{"compound": "orthorhombic LaRh (010)/tetragonal AlInP₂ (001) [zincblende (100)] junction", "method": "r2SCAN+rVV10", "remark": "this method failed a lab check: work of separation", "ideal work of separation [J m⁻²]": 1.77}
{"compound": "tetragonal ZnCN₂ (110)/orthorhombic CoAsS (120) junction", "method": "r2SCAN+rVV10", "ideal work of separation [J m⁻²]": 0.578, "smallest cross-interface atomic separation [Å]": 2.02, "interface dipole [eV]": 0.822}
{"compound": "orthorhombic BeSiN₂ (100)/monoclinic Ga₂O₃ (100) junction", "method": "r2SCAN+rVV10", "ideal work of separation [J m⁻²]": 1.63, "smallest cross-interface atomic separation [Å]": 1.70, "interface dipole [eV]": 0.681}
{"compound": "R-3m Bi(01-12) on P63mc AlN(11-20), fit 2", "method": "r2SCAN+rVV10", "remark": "this method failed a lab check: work of separation", "ideal work of separation [J m⁻²]": 0.530}